DFT results

cubic Sr12Pd12Ag12Zn8Ga (Pm-3m, #221), interstitial H (H_{i}) | r²SCAN | binding energy Eb of one inserted H atom 1.06 eV | ΔV on adding one H atom -2.5 Å^3 | total magnetic moment of the cell with one extra H atom relative to the pristine cell 0.00 Bohr magnetons
cubic Ga7AlP8 (F-43m, #216) | HSE | computed band gap with SOC 2.23 eV
trigonal CrRu12Ge10As (P3, #143) | r²SCANh | computed energy band gap 0.5 eV
NbW2B (Cmcm), (010) surface | r²SCAN | workfunction 5.1 eV
hexagonal Rb2Mg3Mo6O16 (P6_3/mmc, #194) | r²SCAN | shear modulus 53 GPa | E 139 GPa
CaHf3N4 (R-3m) | r²SCAN | net magnetic moment μ 0.0 μ_B/atom
tetragonal MgZnO2 (I4_1/amd, #141), put: donor, on: cation, density: saturated, kelvin: 300, level: hse06-edges | py-sc-fermi, on r²SCAN's energies with HSE06's band edges | common logarithm of the number of conduction electrons per cubic centimetre at 300 K 14.4 | log10 of the dissolved n-type dopant concentration (atoms/cm³) 18.3 | EC − EF at 300 K 0.25 eV
LaTa2Ru3 (I4/mmm) | r²SCAN | formation enthalpy -0.4 eV atom⁻¹
tetragonal Mg3CdTe4 (I-42m, #121) | r²SCAN+rVV10 | B0 39 GPa
cubic Ta3Re (Fm-3m, #225) | r²SCAN | density ρ 17.90 g cm⁻³ | energy relative to competing phases 59 meV atom⁻¹ | crystal binding energy relative to isolated atoms 8.10 eV atom⁻¹ | density of states at the Fermi level 0.74 per eV per atom
tetragonal Ta4Bi (P4/nmm, #129) | r²SCAN | B0 74 GPa
trigonal SnSb2I2 (P-3m1, #164) | r²SCAN+rVV10 | shear modulus 10 GPa | E 26 GPa
tetragonal Sr3Pd2B2ON2 (I4/mmm, #139) | r²SCAN+rVV10 | cell volume per atom 15 Å^3/atom
orthorhombic Nb3I6F (Cmce, #64), (131) face | r²SCAN+rVV10 | γ_surf 0.2 J/m^2
triclinic La6CuW2O13Cl5 (P-1, #2), (010) face | r²SCAN+rVV10 | γ_surf 0.8 J/m^2
ZnBeS2 (F-43m) | HSE | computed energy band gap 3.7 eV